rhombohedral Cs1 F3 Sr1 (R-3c, No. 167), Ba incorporated on the Cs sublattice (Ba_Cs), 1 of 6 replaced
functional: PBEsol
calculated maximum gap around the Fermi energy: 5.947 eV
calculated energy separation between the highest filled and lowest empty states: 0.000 eV

orthorhombic Al8 Cu1 Ru3(010) surface (Immm, No. 71), 8.3 Å slab
functional: PBEsol
remark: doubtful
work function φ: 3.31 eV

Fe2PtCoNi5 (Cm)
functional: PBEsol
net spin moment: 1.18 μ_B/atom

tetragonal Cu1 Mo1 Ti6(100) surface (I4/mmm, No. 139), 6.4 Å slab
functional: HSE06
remark: doubtful: it includes the strain energy of another functional's geometry
γ_surf: 1.94 J/m²